Computed values

We ran r2SCAN molecular dynamics on the recoil ejection of Br from the surface of p(2×2)-reconstructed Si(100) slab (initially adsorbate-free, tilted dimers) with Br added at a surface density of 6.8 nm⁻² (kick along the outward normal to the Br atom, which has 1 Br-Si bond to the surface and is outermost, 1.18 nm² cell at 0 K) (remark: not checked against measurements) and found that its outward kinetic energy left to the Br once it has escaped (estimated after a recoil of 4.868 eV) is 0.16 eV and its outward kinetic energy left to the Br once it has escaped (estimated after a recoil of 5.238 eV) is 0.67 eV.